Calculated properties

amorphous form of In2O3, O atom (bonded to 4 In; 3.93 Å from the defect) at interstitial H (charge -1; as H on metal; nearest metals In at 1.9 Å, In at 2.0 Å, In at 2.8 Å, In at 2.8 Å and In at 3.3 Å) by r2SCAN meta-GGA (remark: such values missed their lab check; a learned potential made the glass; usually not the lowest form at this charge; the sign means little, as η is near 1) → quadrupole coupling C_Q of ¹⁷O -1.43 MHz, field-gradient asymmetry η 0.95
an O vacancy with added 2 H near the interface of amorphous HfO2 on amorphous InGa3Zn2O8, 6.3 Å into the amorphous InGa3Zn2O8 from interface 1 by HSE06 hybrid DFT (remark: one site in one model; the passivant doesn't stay bonded at the defect) → net spin moment (charge state +2) 0.00 μB
methylated a-SiO2 slab modeling SiOCH, bearing 2.8 Si-CH3 groups and 1.4 OH groups per nm², reaction [C4H9O3P]H* + Hf(NMe2)4 → [C4H9O3P]Hf(NMe2)3* + HNMe2 (Hf(NMe2)4 = tetrakis(dimethylamido)hafnium) at a full inhibitor layer of butylphosphonic acid (bound by BuPO3H2 + OH* → PC4H10O3* + H2O; 0.7 per nm²), slab cell with a surface area of 1.45 nm² by r2SCAN+rVV10 (remark: not checked against measurements; from a constrained structure, not a true saddle; one patch of a glass that a learned potential made; the slab may have a lower form) → transition-state energy (relative to the separated reactants) -1.03 eV
cubic Li1 Pt7 (Fm-3m, #225), r2SCAN lattice parameters and atomic positions by r2SCAN + Boltzmann transport with a constant relaxation time (remark: this method missed its lab check on Hall coefficients for a constant mean free path; the mean Hall coefficient's sign depends on the scattering that is assumed) → ordinary weak-field Hall coefficient at 295 K (negative if electron-like) -0.449 ×10⁻¹⁰ m³/C
gaseous RuH2(PF3)4⁺, doublet, cation of: dihydridotetrakis(trifluorophosphine)ruthenium by ωB97X-D3(BJ) → lowest Hirshfeld spin population on one trifluorophosphine ligand 0.07, highest Hirshfeld spin population on one trifluorophosphine ligand 0.15
the reaction SiH3Br* → SiH2Br* + H* on Si-terminated C54-TiSi2(111) by RPBE//rev-vdW-DF2 (remark: the saddle is mainly another motion than the bond's breaking) → energy of the transition state relative to the gas-phase reactant 0.48 eV
CH2 adsorbed on TiN(111), with a full layer of NH in the places of the next N, coverage 1.08 per nm², reacted: CH3 (with H from the surface, on N) by r2SCAN+rVV10 (remark: not checked against measurements; an idealized termination; other products may be lower) → reactive adsorption energy from the gas (negative if exothermic) -4.19 eV
amorphous In-Ga-Zn oxide (In:Ga:Zn = 2:1:3), O atom (bonded to 2 In and 2 Zn; 2.32 Å from the defect) at interstitial H (charge -1; as a hydroxyl; nearest metals Zn at 2.4 Å, Zn at 2.6 Å, In at 2.7 Å, In at 2.7 Å and Zn at 2.8 Å) by r2SCAN meta-GGA (remark: such values missed their lab check; a learned potential made the glass; it may ionize in a larger cell; metals trap two of the electrons, and in HSE06 such forms are almost never as stable as charge +1; includes a lasting rearrangement of the glass) → quadrupole coupling C_Q of ¹⁷O 2.66 MHz, field-gradient asymmetry η 0.70